When a substitutional Pd impurity at the Al site in α-Al₂O₃ (R3̄c, rhombohedral) (most favourable atomic arrangement for each defect charge) is calculated with HSE06 hybrid DFT (remark: not checked against measurements), the relaxation volume in charge state 0 is 7.3 Å3. When the reaction HfCp2Me2 → Hf(C5H5)2Me* + Me* (HfCp2Me2 = bis(cyclopentadienyl)dimethylhafnium) at a full inhibitor layer of butanal (bound by butanal → C4H7O* + ½ H2; 4.0 per nm²) on clean W(110) surface (cell footprint 1.48 nm²) is calculated with r²SCAN+rVV10 (remark: not checked against measurements; other bonds change too; the inhibitors move aside, over an unknown barrier; the top may be a constrained point on the way into the layer), the ΔE‡ relative to the separated reactants is -0.29 eV and the ETS(inhibited) − ETS(uninhibited), each at its best site is 2.11 eV. We ran r²SCAN-D4//ωB97X-D3(BJ) on the gas-phase dissociative ionization e⁻ + GeH3(SH) → GeH3 + SH⁺ + 2 e⁻ (remark: not checked against measurements) and found that its reaction threshold energy from thermochemistry at 0 K is 13.56 eV. When vacancy-assisted Al migration in cubic TiN (Fm3̄m, cubic) (substituting for Ti, as a complex with a vacant Ti site) is calculated with r2SCAN meta-GGA (remark: not checked against measurements; activation energies built on it missed their lab check), the Em (3D) is 3.81 eV and the highest saddle-point energy for solute jumps, relative to the most stable solute–vacancy pair is 2.44 eV. We ran RPBE ΔSCF on r²SCAN+rVV10 geometries on a Ti atom (in Cl2Ti; bonded to 2 Cl, and to 4 Ru of the surface) of the adsorbed product of the step TiCl3* → TiCl2* + Cl* (earlier: TiCl4 dissociates at its bond to Cl) on clean Ru(0001) surface (at a coverage of 0.99/nm²) (remark: not checked against measurements; the product may have lower forms; less sure for a transition metal in a compound) and found that its EB(Ti 2p3/2) + Φ(adsorbate-free surface) − EB(Ti 2p3/2 of Ti bonded to 4 Cl in gas-phase TiCl₄) is -5.49 eV. When the gas-phase dissociation iPr-fmd⁻ → (CH3)2CHNCHNC(CH3)2 + H⁻ (parent molecule: the neutral radical of the N,N'-diisopropylformamidinato ligand) is calculated with ωB97M-V//ωB97X-D3(BJ) (remark: not checked against measurements), the fragmentation energy at 0 K is 2.62 eV. When MoO₂ adsorbed on Si-precovered Mo(110) with 16.9 Si atoms per nm² (1.12 nm² of surface per periodic cell) is calculated with r²SCAN+rVV10//rev-vdW-DF2 (remark: the same calculation in rev-vdW-DF2 missed its lab check on clean surfaces; an adsorbed state may be short-lived), the coverage-induced change in adsorption energy from the clean surface (positive if weaker) is 1.65 eV. We ran TASK on interstitial H near the interface of monoclinic HfO2(001) on amorphous SiO2 (5.6 Å into the monoclinic HfO2 from interface 2, bonded to 1 O at charge +1, bonded to 3 Hf at charge -1) (remark: one site in one model; a metastable level in HSE06; the H stays a proton, with its electrons on the stack's own atoms; its depth differs with its charge; the same calculation in HSE06 missed its lab check) and found that its height of the 0/-1 charge-state transition level above the valence band maximum of monoclinic HfO₂ is 1.89 eV. We ran harmonic transition-state theory on r²SCAN+rVV10//rev-vdW-DF2 on CH₃N(CH₃)CH₂CH(CH₂)O(ads) → CH₃N(CH₃)CH₂CHCH₂(ads) + O(ads) on Al-terminated θ-phase CuAl₂(001) (remark: the same calculation in rev-vdW-DF2 missed its lab check on barriers; the surface itself rearranges) and found that its lg(k_fwd/s⁻¹) at 200 °C is 9.2, its lg(k_fwd/s⁻¹) at 300 °C is 9.9 and its lg(k_fwd/s⁻¹) at 400 °C is 10.5. When a single gas-phase pair of neutral I and Cs atoms (lowest state found, impact parameter b = 0, vs. Ecm) is calculated with scalar-relativistic LDA (remark: not checked against measurements), the classical turning point at 1000 eV is 0.751 Å and the classical turning point at 3000 eV is 0.538 Å. We ran r²SCAN on HSE06 geometries on a substitutional Si impurity at the Hf site in monoclinic ordered Hf₀.₅Zr₀.₅O₂ (Pc, monoclinic) (polar orthorhombic phase, Hf and Zr in alternate (001) planes, charge -1, spin 1/2, about C1 symmetry, nucleus: O with 2 Zr at 2.06 to 2.14 Å and 1 Hf at 2.09 Å, 2.8 Å from the atom with the most spin) (remark: in a test radical the isotropic part was over 25% off the all-electron value) and found that its isotropic ¹⁷O hyperfine constant A_iso is -27.1 MHz and its anisotropic part b of the ¹⁷O hyperfine interaction (A∥ = a_iso + 2b) is -3.55 MHz. When a N–F defect pair (N_O–Fᵢ) in low quartz (SiO₂) (charge -1, spin 1/2, about C1 symmetry, nucleus: F with 1 Si at 1.72 Å, part of the defect, 2.22 Å from the atom with the most spin) is calculated with HSE06 hybrid DFT (remark: in a test radical the isotropic part was over 25% off the all-electron value), the isotropic ¹⁹F hyperfine coupling constant is 210 MHz and the ¹⁹F axial hyperfine parameter (A∥ − a_iso)/2 is 161 MHz. When a Si–H defect pair (Si_Ga–Hᵢ) in β-Ga₂O₃ (charge 0, on the Ga site with 4 O at 1.84 to 1.87 Å, atom: O with 1 Si at 1.73 Å and 3 Ga at 2.06 to 2.26 Å, 1.7 Å from the defect) is calculated with r²SCAN ΔSCF (remark: such values missed their lab check), the O 1s core-level shift relative to the same site in the perfect crystal is 0.04 eV, the O 1s core-level binding energy shift relative to the average over O sites in the perfect crystal is 0.14 eV, the initial-state term of ΔEB(O 1s) (defective minus perfect crystal, same site) is -0.06 eV and the final-state relaxation contribution to the O 1s BE shift from the perfect-lattice value at the same site is 0.10 eV. When the reaction Cl* + SiH3Me → H* + SiH2MeCl (SiH3Me = methylsilane) on Cl-capped silicon (100)-(2×1) surface, one Cl on each atom of the dimers (cell footprint 1.18 nm²) is calculated with r²SCAN+rVV10, the Si–Cl separation at the saddle point for the bond that forms is 2.48 Å, the H–Si separation at the saddle point for the bond that forms is 1.60 Å, the dTS(Cl–Si) of the bond cleaved in the reaction is 2.41 Å, the dTS(Si–H) of the bond cleaved in the reaction is 1.74 Å, the lower bound on the magnitude of the imaginary vibrational frequency at the transition state is 277 cm-1 and the ZPE(TS) − ZPE(separated reactants) is 0.01 eV. When the gas-phase dissociation Ir(OMe)2 → Ir(OMe) + OCH3 is calculated with PBE0-D3(BJ)//ωB97X-D3(BJ) (remark: not checked against measurements; a ground state's spin is unsure), the bond dissociation energy (BDE) at 0 K is 3.49 eV. When an ordered monolayer of the thiol C8H18S (R-SH → RS* + ½ H2, R = octyl) on bare Cu(100) surface (surface density 5.26 molecules per nm², 2 in each cell) is calculated with rev-vdW-DF2 (remark: not checked against measurements; without the metal adatoms that real thiolates bind), the grafting energy per molecule from the vapour onto the ungrafted surface (favourable when negative) is -1.98 eV and the energy change per unit area on reaction of the gas with the uncoated surface (negative if energy is released) is -10.4 eV/nm². When one He atom in amorphous HfO2 (at one cell's bottleneck, in a ring of 3 Hf and 3 O atoms, centred 1.62 Å from the nearest atom of the undisturbed glass, closest contact He to O 1.94 Å) is calculated with r²SCAN on r²SCAN+rVV10 geometries (remark: not checked against measurements; a learned potential made the glass), the overall permeation barrier along the optimal minimum-energy path (MEP) through the glass, referenced to the isolated gas species is 2.25 eV and the migration energy Em (deepest site to the peak of the lowest-barrier path across the glass) is 1.59 eV. We ran harmonic transition-state theory on r²SCAN+rVV10//rev-vdW-DF2 on the reaction Ti(N(CH3)2)2* → Ti(N(CH3)2)* + N(CH3)2* on Si-terminated TiSi(210) (axes b < c < a) (remark: the same calculation in rev-vdW-DF2 missed its lab check on barriers; the saddle has no imaginary mode on a rigid slab) and found that its lg(k_fwd/s⁻¹) at 200 °C is 1.9, its lg(k_fwd/s⁻¹) at 300 °C is 4.0, its lg(k_fwd/s⁻¹) at 400 °C is 5.5 and its lg(k_rev/s⁻¹) at 300 °C, site-normalised, unit coverages is 12.4. When aqueous-phase [Ti(C₃H₆NO₃)(OH)₃(H₂O)] (distorted octahedral, singlet, ligand bound by 1 amine N and 1 carboxyl O, protonated at alcohol O; ligand, in any protonation state: L-serinate) is calculated with B3LYP-D4/C-PCM with no outer waters, the highest harmonic vibrational frequency is 3816 cm-1. When the reaction Al(CH3CH(CH2)CH3)3* + TiI4* → Al(CH3CH(CH2)CH3)3I* + TiI3* on Al-terminated γ-TiAl(110) is calculated with RPBE//rev-vdW-DF2 (remark: may include the slab's own magnetism; an adsorbed state has a lower form, perhaps behind a barrier; the program warned about an electronic state; close to its periodic image, so may depend on the cell's size; a lower minimum lies just before the saddle; only an estimate, as no saddle converged; the top lies below the separated reactants or products), the activation energy relative to the separately adsorbed reactants is -0.14 eV. We ran HISS + one-dimensional multiphonon theory with HSE06 coupling on Rh at an interstitial site in β-Si₃N₄ (spin magnetic moments of 1 and 2 μB in charge states +2 and +1, respectively) (remark: a lower electronic state was found; other routes probably dominate; such values missed their lab check badly, and real capture can be far faster) and found that its direct non-radiative multiphonon capture cross-section for holes at 300 K, defect initially in charge state +1 is 1.6e-21 cm². When the surface reaction cyclo[C(CH₂CH₃)CH₂CH₂CH₂CH](ads) → cyclo[C(CH₂CH₃)CH₂CH₂CHCH](ads) + H(ads) on Co(0001) is calculated with rev-vdW-DF2 (remark: not checked against measurements), the reaction energy for separately adsorbed reactants and products is -0.16 eV. When the activated complex of the bimolecular gas-phase abstraction in which ZrCl₄ and SiCl₃ react to form ZrCl₃ and SiCl₄ (doublet-state reaction) is calculated with ωB97X-D3(BJ), the imaginary frequency magnitude is 58 cm-1, the internuclear distance R(Zr–Cl) of the additional bond between the two reactant fragments is 2.91 Å, the MBO of the extra Zr–Cl bond between the two reactants is 0.25, the internuclear distance R(Zr–Si) of the additional bond between the two reactant fragments is 2.84 Å, the MBO of the extra Zr–Si bond between the two reactants is 0.39 and the total Hirshfeld charge of the reactant 1 fragment is -0.13 e. We ran RPBE on r²SCAN geometries on vacancy-assisted Mo migration in cubic NiAl (Pm3̄m, cubic) (substituting for Al, as a complex with a vacant Al site) (remark: not checked against measurements; activation energies built on it missed their lab check) and found that its Em (3D) is 2.06 eV and its highest saddle-point energy for solute jumps, relative to the most stable solute–vacancy pair is 2.06 eV.